Computed values

crystal & case & theory & remark & Born effective charge Z* of Hf (average) [e] & Born effective charge Z* of Zr (average) [e] & Born effective charge Z* of O (average) [e] \\
\hline
monoclinic Hf$_{0.5}$Zr$_{0.5}$O$_2$ (P21/c) & coherent with the (111) plane of the polar phase at -1% biaxial strain, in its own most stable orientation, one SQS supercell (Hf$_{16}$Zr$_{16}$O$_{64}$) & r2SCAN+rVV10 & the monoclinic phase is strongly distorted & 5.23 & 5.29 & -2.63 \\